DFT results

According to RPBE, the Σ53 (6-41)[11-2] symmetric tilt grain boundary in fcc Al (remark: not checked against measurements) has a W_sep (work of separation) of 1.38 J/m2.
According to RPBE, the bcc Mo(110)/O (7.1 atoms/nm²)/bcc Mo(110) interface (bottom-to-top order, close-packed directions parallel) (remark: the same calculation in r2SCAN missed its lab check; an idealized interface; a lower structure may exist) has a lowest work of separation over all cuts of 2.42 J/m2.
According to r²SCAN, the Σ29 (423)[11-2] symmetric tilt grain boundary in fluorite NiSi2 (remark: not checked against measurements) has a W_sep (work of separation) of 1.59 J/m2.
According to r²SCAN, the Σ11 (332)[1-10] symmetric tilt grain boundary in CsCl-type RhAl (remark: not checked against measurements) has a W_sep (work of separation) of 3.29 J/m2.
According to RPBE, the (22-43)[1-100] symmetric tilt grain boundary in hcp Hf (remark: not checked against measurements) has a W_sep (work of separation) of 2.86 J/m2.
At the RPBE level, the (50-52) twin boundary in WC-type MoP (remark: not checked against measurements; a lower structure may exist; the cut leaves faces that lie above the crystal's plain ones; may depend on the cell's size) shows a W_sep (work of separation) of 2.79 J/m2.
According to RPBE, the Σ9 (552)/(-1-12)[1-10] asymmetric tilt grain boundary in CsCl-type IrAl (remark: not checked against measurements) has a W_sep (work of separation) of 2.57 J/m2.
At the r²SCAN level, the Σ3 (445̄)/(2̄2̄7)[11̄0] ATGB of CsCl-type RuAl (remark: not checked against measurements) shows a W_sep (work of separation) of 4.58 J/m2.
According to r²SCAN, the hcp Ru(0001) / 15.9 O atoms per nm² / fcc Rh(111) junction (listed from the bottom up, strained by up to 0.3%, close-packed rows parallel) (remark: this method missed its lab check; an idealized interface; it has moments that may be an artifact) has a lowest work of separation over all cuts of 1.31 J/m2.
According to r²SCAN, the (213̄3) twin interface in Zr (hcp) (remark: not checked against measurements; r2SCAN puts another bulk phase lower; may depend on the cell's size) has a W_sep (work of separation) of 3.01 J/m2.
According to GGA-PBEsol, the symmetrical tilt grain boundary (112̄4)[11̄00] in hcp ruthenium (remark: not checked against measurements) has a W_sep (work of separation) of 5.40 J/m2.
At the RPBE level, the fcc Rh(111) / 12.4 Cl atoms per nm² / fcc Rh(111) junction (listed from the bottom up, close-packed rows parallel, the two leads twinned) (remark: the same calculation in r2SCAN missed its lab check; an idealized interface; a small or negative work is unsure) shows a lowest work of separation over all cuts of -0.04 J/m2.
According to GGA-PBEsol, the Σ7 (321)[-111] symmetric tilt grain boundary in L12 Al3Sc (remark: not checked against measurements) has a W_sep (work of separation) of 2.24 J/m2.
According to GGA-PBEsol, the (10-11) twin boundary in corundum Al2O3 (remark: not checked against measurements; a lower structure may exist; the cut leaves faces that lie above the crystal's plain ones) has a W_sep (work of separation) of 3.74 J/m2.
At the r²SCAN level, the Σ67 (337)[11̄0] symmetrical tilt boundary in face-centered cubic copper (remark: not checked against measurements; a lower structure may exist; the work of separation may be too high; may not be converged; may depend on the cell's size) shows a W_sep (work of separation) of 3.01 J/m2.
At the GGA-PBEsol level, the Σ13 (431)[-111] symmetric tilt grain boundary in rock-salt TiN (remark: not checked against measurements) shows a W_sep (work of separation) of 2.62 J/m2.
According to GGA-PBEsol, the junction of (110)-oriented bcc molybdenum and (111)-oriented fcc copper with 28.4 atoms of oxygen per nm² between them (written bottom/top, 11:14 surface unit cells matched, mismatch strain up to 1.7%, each crystal twisted by 4° from the previous one (close-packed rows)) (remark: the same calculation in r2SCAN missed its lab check; an idealized interface; the parted faces rebuild) has a lowest work of separation over all cuts of 0.54 J/m2.
At the GGA-PBEsol level, the symmetric (701)[010] tilt boundary of a β-Sn bicrystal (remark: not checked against measurements; may depend on the cell's size; the boundary is a wide layer) shows a W_sep (work of separation) of 0.80 J/m2.
According to r²SCAN, the Σ33 (441)/[11̄0] symmetric tilt boundary of bcc-W (remark: not checked against measurements) has a W_sep (work of separation) of 4.96 J/m2.
At the r²SCAN level, the Σ43 (335)[1-10] symmetric tilt grain boundary in rock-salt ZrN (remark: not checked against measurements) shows a W_sep (work of separation) of 2.89 J/m2.
According to r²SCAN, the Σ29 (423)[11-2] symmetric tilt grain boundary in diamond-cubic Si (remark: not checked against measurements) has a W_sep (work of separation) of 2.48 J/m2.
According to GGA-PBEsol, the C11b MoSi2(110) / 15.5 O atoms per nm² / C11b MoSi2(110) junction (listed from the bottom up, close-packed rows parallel) (remark: the same calculation in r2SCAN missed its lab check; an idealized interface; the parted faces rebuild; a lower structure may exist) has a lowest work of separation over all cuts of 0.55 J/m2.
According to GGA-PBEsol, the boundary of a (112̄3) twin in WC (structure type WC) (remark: not checked against measurements) has a W_sep (work of separation) of 5.44 J/m2.
At the HSE level, the (110) twin boundary in monoclinic ZrO₂ (remark: not checked against measurements; a lower structure may exist; the work of separation may be too high; may not be converged) shows a W_sep (work of separation) of 2.64 J/m2.
At the HSE level, the (1̄01) twin boundary in monoclinic HfO₂ (remark: not checked against measurements) shows a W_sep (work of separation) of 2.24 J/m2.
At the r²SCAN level, the symmetrical tilt grain boundary (101̄1)[12̄10] in hcp rhenium (remark: not checked against measurements) shows a W_sep (work of separation) of 6.80 J/m2.
According to r²SCAN, a symmetric Σ11 (332)/[11̄0] tilt boundary in FCC Au (remark: not checked against measurements) has a W_sep (work of separation) of 1.52 J/m2.
According to RPBE, the C54 TiSi2(001) / 7.7 C atoms per nm² / bcc Mo(110) junction (written from lowest layer to highest, supercell of 4:11 surface cells, strained by no more than 2%, each crystal's close-packed rows at 13° to those just beneath, a-axis shortest, c-axis longest) (remark: the same calculation in r2SCAN missed its lab check; an idealized interface; the parted faces rebuild; a lower structure may exist) has a lowest work of separation over all cuts of 2.59 J/m2.
According to RPBE, the Σ7 (321)[-111] symmetric tilt grain boundary in bcc Ta (remark: not checked against measurements) has a W_sep (work of separation) of 3.81 J/m2.
According to RPBE, the (307)[010] symmetric tilt boundary of C11b-WSi₂ (remark: not checked against measurements; the cut leaves faces that lie above the crystal's plain ones) has a W_sep (work of separation) of 3.34 J/m2.
According to RPBE, the Σ5 (210)[001] symmetric tilt grain boundary in rock-salt TiC (remark: not checked against measurements) has a W_sep (work of separation) of 2.76 J/m2.
According to RPBE, the Σ19 (116)[1-10] symmetric tilt grain boundary in bcc Fe (remark: not checked against measurements) has a W_sep (work of separation) of 3.13 J/m2.